monoclinic Rb3LaF6 (P2_1/c)
functional: PBE0
E_form: -3.42 eV/atom

cubic YTaF8 (Pm-3m)
functional: r2SCAN+rVV10
E_form: -3.78 eV/atom

monoclinic Li5Mn2CrTi2O10 (C2/m)
functional: r2SCAN+U
E_form: -2.53 eV/atom

rhombohedral ScZrPt6 (R-3m)
functional: r2SCAN
E_form: -1.13 eV/atom

monoclinic W2SiO6 (Cm)
functional: r2SCAN
E_form: -2.35 eV/atom

orthorhombic CoRuO3 (Pmn2_1)
functional: r2SCAN+U
E_form: -1.25 eV/atom

orthorhombic KSrNbMoO6 (Fddd)
functional: r2SCAN
E_form: -2.72 eV/atom

monoclinic Ca3ScAlSb4 (Cc)
functional: r2SCAN
E_form: -0.98 eV/atom

orthorhombic BaTi4Cu2 (Cmcm)
functional: r2SCAN
E_form: 0.07 eV/atom

trigonal In5AlO4 (P-3m1)
functional: r2SCAN
E_form: -1.55 eV/atom

monoclinic La2NbAg (P2_1/c)
functional: r2SCAN
E_form: -0.09 eV/atom

orthorhombic GeWO4 (Pnna)
functional: r2SCAN
E_form: -1.93 eV/atom

monoclinic AlTi3O6 (P2_1/c)
functional: r2SCAN
E_form: -3.17 eV/atom

Ag3Ge2 (Cmcm)
functional: r2SCAN
E_form: 0.26 eV/atom

orthorhombic Cr2SnGe (Pmma)
functional: r2SCAN
E_form: 0.08 eV/atom

Co2NbSi (Pnma)
functional: r2SCAN
E_form: -0.39 eV/atom